First-principles data

| crystal | system | functional | remark | E_t − E_v (-1/-2), 4H-SiC [eV] | E_t − E_v (-2/-3), 4H-SiC [eV] |
|---|---|---|---|---|---|
| a Si vacancy with added H near the interface of nitrided SiO2 on 4H-SiC(11-20) | 2.2 Å into the 4H-SiC from interface 1 | DFT-HSE06 | one site in one model; this method missed its lab check | 2.29 | 2.84 |